[HSE] m-ZrO₂, hydrogen-nitrogen pair (Hᵢ–N_{O}), charge -1, spin 1/2, on the O site with 3 Zr at a mean 2.09 Å, about C1 symmetry, nucleus: Zr with 6 O at 2.13 to 2.28 Å, 1 N at 2.17 Å and 1 H at 2.41 Å, with the most spin (remark: hardly checked against measurements for such a metal; this charge is never the stable one; much of the isotropic part may be the PAW potential's error; the isotropic part is numerically unsure by about 3 MHz; the orbital term is left out, and may be large; the isotropic part lacks core polarization): a_iso(⁹¹Zr) = 53.3 MHz
[r²SCAN on HSE06 geometries] monoclinic ordered Hf₀.₅Zr₀.₅O₂ [Pc], oxygen–hafnium divacancy (V_{O}–V_{Hf}), polar orthorhombic phase, Hf and Zr in alternate (001) planes, charge -1, spin 1/2, on the O site with 2 Hf and 1 Zr at a mean 2.11 Å, about C1 symmetry, nucleus: Zr with 7 O at 2.04 to 2.29 Å, 2.1 Å from the atom with the most spin (remark: this charge is never the stable one; the isotropic part is numerically unsure by about 3 MHz; the isotropic part lacks core polarization; in a test radical the isotropic part was over 25% off the all-electron value): a_iso(⁹¹Zr) = 12.1 MHz